DFT results

C15H14N2 (Fdd2) was studied in r²SCAN+rVV10, where its energy offset between the first and second valence bands equals 0.00 eV.
Within r²SCAN, brownmillerite C2A is found to have an energy offset between the first and second valence bands of 0.40 eV.
Cs5CuO2Se (P4/mmm) was studied in r²SCAN+rVV10, where its energy offset between the first and second valence bands equals 0.00 eV.
B3 O8 Rb2 Sb1 (P21/c) was studied in r²SCAN, where its energy offset between the first and second valence bands equals 0.00 eV.
Within r²SCAN+rVV10, Ag2PbMgCl6 (R3) is found to have an energy offset between the first and second valence bands of 0.00 eV.
caesium hydride (Cmcm) was studied in r²SCAN+rVV10, where its energy offset between the first and second valence bands equals 0.00 eV.
C32H30O8S2 (P-1) was studied in r²SCAN+rVV10, where its energy offset between the first and second valence bands equals 1.08 eV.
B2 Ca2 Ge1 O7 (P-421m) was studied in r²SCAN, where its energy offset between the first and second valence bands equals 0.00 eV.
Within r²SCAN+rVV10, Cs3Rb(SeO3)2 (P-3m1) is found to have an energy offset between the first and second valence bands of 0.00 eV.
Within r²SCAN+rVV10, Sn3GeSe4 (Pmn21) is found to have an energy offset between the first and second valence bands of 0.00 eV.
Within r²SCAN+rVV10, C13H12ClN3O3S (P-1) is found to have an energy offset between the first and second valence bands of 0.07 eV.
ordered Cs0.2K0.8I (Immm) was studied in r²SCAN+rVV10, where its energy offset between the first and second valence bands equals 0.00 eV.
C13H14BrNO (P21) was studied in r²SCAN+rVV10, where its energy offset between the first and second valence bands equals 0.12 eV.
Within r²SCAN, O6 Pa1 Sc1 Ti1 (P-31c) is found to have an energy offset between the first and second valence bands of 0.32 eV.
NaBa4Ga2B8O18Br3 (P42nm) was studied in r²SCAN, where its energy offset between the first and second valence bands equals 0.00 eV.
H14 N4 O8 S2 (P-1) was studied in r²SCAN+rVV10, where its energy offset between the first and second valence bands equals 0.00 eV.
Within r²SCAN, Bi3 I2 O4 Rb1 (Amm2) is found to have an energy offset between the first and second valence bands of 0.10 eV.
Within r²SCAN+rVV10, Zn2GeBr6 (C2/c) is found to have an energy offset between the first and second valence bands of 0.10 eV.
Within r²SCAN+rVV10, C5H11O6P (P-1) is found to have an energy offset between the first and second valence bands of 0.08 eV.
Within r²SCAN, Li8 O6 Pd1 (R-3) is found to have an energy offset between the first and second valence bands of 0.10 eV.
Cu4 K2 S9 Y4 (C2/m) was studied in r²SCAN, where its energy offset between the first and second valence bands equals 0.00 eV.
Ca1 Cd1 H1 P1 (P63mc) was studied in r²SCAN, where its energy offset between the first and second valence bands equals 0.18 eV.
Within r²SCAN, H6 Li2 Ni1 (Fm-3m) is found to have an energy offset between the first and second valence bands of 0.28 eV.
silver orthomolybdate (Fd-3m) was studied in r²SCAN, where its energy offset between the first and second valence bands equals 0.00 eV.
Within r²SCAN+rVV10, C12H10N2S2 (P21) is found to have an energy offset between the first and second valence bands of 0.08 eV.
Within r²SCAN+rVV10, Au3 K1 S1 Se1 (P3m1) is found to have an energy offset between the first and second valence bands of 0.00 eV.
Within r²SCAN+rVV10, Ag1 Ga1 Po1 Se1 (I212121) is found to have an energy offset between the first and second valence bands of 0.01 eV.
tetragonal thallium indium telluride was studied in r²SCAN+rVV10, where its energy offset between the first and second valence bands equals 0.52 eV.
Within r²SCAN+rVV10, Br2 Cl2 Ge1 K2 (I4/mmm) is found to have an energy offset between the first and second valence bands of 2.14 eV.
C3H8ClNO4 (P21/c) was studied in r²SCAN+rVV10, where its energy offset between the first and second valence bands equals 0.00 eV.
Within r²SCAN, Pb1 S4 Sc2 (Pnma) is found to have an energy offset between the first and second valence bands of 0.00 eV.
Within r²SCAN+rVV10, Br1 H1 Hf1 Se1 (R3m) is found to have an energy offset between the first and second valence bands of 0.77 eV.